rock-salt InN (Fm-3m)
functional: HSE06
calculated band gap: 1.04 eV
measured: InN (wurtzite, P63mc): band gap 0.7 eV (298 K, approximate)

monoclinic AgBiCl₆(112̄) (C2)
functional: vdW-DF3-opt2
surface energy per unit area: 0.13 J m⁻²

L10 PdZn(101) (P4/mmm)
functional: r²SCAN
surface energy per unit area: 1.34 J m⁻²

tetragonal Co₂HNi₂Si₈ (P4mm), no spin
functional: r²SCAN
enthalpy of formation: -0.27 eV per atom

monoclinic Cl₂O₃Si₂(001) (C2)
functional: band alignment in G0W0 (on r²SCAN's bands)
G0W0 ionization potential: 10.88 eV
G0W0 electron affinity of the most stable surface: 1.16 eV

Si host + 1 C + 2 H (config. 434165)
functional: PBEsol
total energy change from the initial state: -0.63 eV

orthorhombic IrPaZn (Pnma)
functional: GGA-PBEsol
calculated band gap: 0.00 eV

monoclinic AcAs₄Cs₆O₁₆Sc (C2/m)
functional: r²SCAN
enthalpy of formation: -2.17 eV per atom

hexagonal CoGa₅Lu₃ (P6̄2m)
functional: r²SCAN
D_calc: 9.59 g/cm3
ΔE vs. competing phases: -29 meV/atom
cohesive energy: 4.18 eV per atom
Fermi-level density of states: 0.29 per eV per atom

tetragonal AlAuI₄ (I4̄)
functional: HSE06
calculated band gap: 3.42 eV

4H-SiC, doped with 10^18.34 cm⁻³ Al, grown at 1500 °C with anion share 1
functional: HSE06 defect energies in mass action
remark: in holes, at the solubility limit
log10 of the doping limit per cubic centimeter: 18.08

LaCuC (C2/m)
functional: r²SCAN+rVV10
D_calc: 6.38 g/cm3
ΔE vs. competing phases: 28 meV/atom
cohesive energy: 5.58 eV per atom
Fermi-level density of states: 0.56 per eV per atom